{"compound": "RuCoNi₂Si₈", "space_group": "R3̄m", "system": "at 3 GPa", "method": "vdW-DF3-opt2", "density of electronic states g(E) within roughly 0.4 eV on either side of the Fermi level [states/eV per atom]": 0.264}
{"compound": "Ba₃Cr₂O₈", "space_group": "R3̄m", "system": "+2.25% biaxial strain in the (10-10) plane", "method": "GGA-PBEsol", "density of electronic states g(E) within roughly 0.4 eV on either side of the Fermi level [states/eV per atom]": 0.398, "DOS spin polarization near EF [%]": 97.99, "max. atomic spin moment ms [μB]": 0.701, "E(ε) − E(0) [meV/atom]": 5.857, "mean in-plane normal stress in the tension-positive convention [GPa]": 2.589}
{"compound": "ZrTi₂SnS₈", "space_group": "C2/m", "system": "+1.5% shear strain between [010] and [001]", "method": "LDA", "density of electronic states g(E) within roughly 0.4 eV on either side of the Fermi level [states/eV per atom]": 0.226, "E(ε) − E(0) [meV/atom]": 0.281, "τ [GPa]": 0.294}
{"compound": "Zn₃HfSnO₇", "space_group": "I4mm", "method": "MS-PBEl", "density of electronic states g(E) within roughly 0.4 eV on either side of the Fermi level [states/eV per atom]": 0.309}
{"compound": "Ni₄V₂Ge₅", "space_group": "Ibam", "system": "+2% uniaxial strain along [100], other dimensions held", "method": "HSE", "density of electronic states g(E) within roughly 0.4 eV on either side of the Fermi level [states/eV per atom]": 0.428}
{"compound": "In₂Al₆N₅As₃", "space_group": "P3m1", "method": "LDA", "density of electronic states g(E) within roughly 0.4 eV on either side of the Fermi level [states/eV per atom]": 0.156}
{"compound": "MgVN₂", "space_group": "R3̄m", "system": "spins alternating (11-20) planes", "method": "r²SCAN", "density of electronic states g(E) within roughly 0.4 eV on either side of the Fermi level [states/eV per atom]": 0.476, "max. atomic spin moment ms [μB]": 0.518, "energy relative to the ferromagnetically initialized configuration [meV per V atom]": 81.18}
{"compound": "In₃NAs₂", "space_group": "P3m1", "system": "at 1 GPa", "method": "SCAN+rVV10", "density of electronic states g(E) within roughly 0.4 eV on either side of the Fermi level [states/eV per atom]": 0.108}